DFT results

gas-phase dissociation TeCl(OEt) → TeCl + OEt; ωB97M-V//ωB97X-D3(BJ) (remark: not checked against measurements; a structure keeps a stray imaginary mode); bond dissociation energy at 0 K 2.14 eV
O at the Σ3 (112)[1-10] symmetric tilt grain boundary in fcc Rh, interstitial, 1.41 solute atoms per nm²; PBEsol + Landauer transport (remark: the same calculation in r2SCAN missed its lab check on pure metals' clean boundaries; the functionals differ widely on the added resistance; may not be converged); specific resistance added to the clean boundary's -0.014 fΩ m²; specific resistance 0.372 fΩ m²; mean electron reflection probability 46.1 %; Landauer conductance per area 1.239 ×10¹⁵ S/m²
isolated Re⁰–Pb⁰ atom pair, lowest electronic state found, relative to the separate atoms; scalar-relativistic PBE0 (remark: not checked against measurements); interaction energy (1 Å apart) 355.4 eV; interaction energy (1.1 Å apart) 227.9 eV
am-In2O3, O atom (bonded to 4 In; 3.82 Å from the defect) at interstitial H (charge +1; as a hydroxyl; nearest metals In at 2.9 Å, In at 2.9 Å, In at 2.9 Å, In at 3.1 Å and In at 3.1 Å); DFT (r2SCAN) (remark: such values missed their lab check; a learned potential made the glass); quadrupole coupling C_Q of ¹⁷O -2.22 MHz; field-gradient asymmetry η 0.88
gas-phase dissociative electron attachment e⁻ + Si(nPr)(OMe) → Si(nPr) + OCH3⁻; r2SCAN-D4//ωB97X-D3(BJ) (remark: not checked against measurements); thermochemical threshold energy at 0 K 3.04 eV
Si₂Ge≡Si• centre near the HfO2/SiO2/Si0.75Ge0.25(001) interface, Si0.75Ge0.25 pseudomorphically strained to Si, 0.4 Å into the Si0.75Ge0.25 from interface 1, the upper (001) face of Si0.75Ge0.25 against SiO2, total charge 0, reaction: Si• + H2 → Si-H + H; LC-ωPBE (remark: one path at one site in one model; the released atom ends up bonded, not free; the same calculation in HSE06 missed its lab check); energy of the initial state relative to the neutral dangling bond alone and H2 in the gas -0.19 eV; energy of the transition state relative to the neutral dangling bond alone and H2 in the gas 1.05 eV; reaction energy from separated reactants to separated products 0.93 eV
wurtzite GaN (P63mc), Ni on Ga's site, charge -1, spin 1, about C1 symmetry, nucleus: N with 3 Ga at 1.91 Å and 1 Ni at 2.02 Å, 2.02 Å from the atom with the most spin; DD-PBE0 on HSE06 geometries; isotropic ¹⁴N hyperfine coupling a 9.86 MHz; axial ¹⁴N hyperfine coupling b (A∥ = a + 2b) 2.02 MHz; quadrupole coupling eQVzz/h of ¹⁴N -0.65 MHz; net spin on the atom (in its Voronoi cell) 0.074 electrons
S-substitutional Bi in freestanding ML 1T-SnS2; r2SCAN+rVV10 (remark: a further charge may be stable); most stable charge with Fermi level in mid gap 1 e